When AlGa2N2P in Imm2 ((010) in-plane biaxial strain of +0.5%) is calculated with r2SCAN, the d_max from Ga to its first coordination shell is 2.035 angstrom and the (010) out-of-plane strain is -0.262 %.